DFT results

Calculations on a (11-20)-oriented trigonal Co2NiSi6 surface (P-3m1) (slab thickness = 7.5 Å) with PBEsol yield a density of states N(E) averaged over approximately E_F ± 0.2 eV of 0.521 states/eV per atom.
With r²SCAN, we obtain for a (0001)-cut slab of Mn3Ir (~8 Å thick) a density of states N(E) averaged over approximately E_F ± 0.2 eV of 1.151 states/eV per atom.
Calculations on a (100)-oriented tetragonal SrPd2Ge2 surface (I4/mmm) (slab thickness = 6.5 Å) with optB88-vdW yield a density of states N(E) averaged over approximately E_F ± 0.2 eV of 0.534 states/eV per atom.
With PBE, we obtain for the (110) surface of VMoNi4 (C2/m) (4.9 Å film) a density of states N(E) averaged over approximately E_F ± 0.2 eV of 1.508 states/eV per atom.
With PBE, we obtain for a (10-11)-oriented hexagonal GST124 surface (slab thickness = 3.7 Å) (remark: doubtful) a density of states N(E) averaged over approximately E_F ± 0.2 eV of 0.517 states/eV per atom.
Calculations on the (100) surface of rutile CrO2 (P42/mnm) (4.4 Å film) with LDA yield a density of states N(E) averaged over approximately E_F ± 0.2 eV of 0.373 states/eV per atom, a spin polarisation of the electronic states near the Fermi level of 100 % and a largest local spin magnetic moment μ_spin of 2.175 Bohr magnetons.
Calculations on a (001)-oriented orthorhombic VW2Si6 surface (Immm) (slab thickness = 9.5 Å) with PBE yield a density of states N(E) averaged over approximately E_F ± 0.2 eV of 0.524 states/eV per atom.
With PBE, we obtain for a (11-20)-oriented rhombohedral TiAl4 surface (R-3m) (slab thickness = 7.3 Å) (remark: doubtful) a density of states N(E) averaged over approximately E_F ± 0.2 eV of 0.586 states/eV per atom.
With PBEsol, we obtain for a (11-20)-oriented rhombohedral TiHfCN surface (R3m) (slab thickness = 4.7 Å) a density of states N(E) averaged over approximately E_F ± 0.2 eV of 0.337 states/eV per atom.
Calculations on the (001) face of tetragonal zirconium monosulfide (ZrS) (P4/nmm) (slab thickness = 16.1 Å) with LDA yield a density of states N(E) averaged over approximately E_F ± 0.2 eV of 0.572 states/eV per atom.
Calculations on the (11-20) surface of CoAg (P-6m2) (5.3 Å film) with LDA yield a density of states N(E) averaged over approximately E_F ± 0.2 eV of 1.101 states/eV per atom, a spin polarisation of the electronic states near the Fermi level of -63.72 % and a largest local spin magnetic moment μ_spin of 1.747 Bohr magnetons.
Calculations on the (110) face of cubic rhenium ditelluride (ReTe2) (Pa-3) (slab thickness = 9.2 Å) with PBE yield a density of states N(E) averaged over approximately E_F ± 0.2 eV of 0.687 states/eV per atom.